{"formula": "amorphous In-Ga-Zn oxide (In:Ga:Zn = 1:4:1)", "case": "O atom (bonded to 2 Ga and 1 Zn; 3.11 Å from the defect) at an O vacancy (charge 0; the missing O was bonded to 1 In, 1 Ga and 1 Zn; nearest metals Ga at 1.5 Å, In at 1.8 Å, Zn at 2.5 Å, Ga at 3.3 Å and Ga at 3.5 Å)", "xc": "DFT-r2SCAN", "remark": "such values missed their lab check; a learned potential made the glass", "¹⁷O quadrupolar coupling constant C_Q [MHz]": 5.72, "quadrupole asymmetry parameter η": 0.38}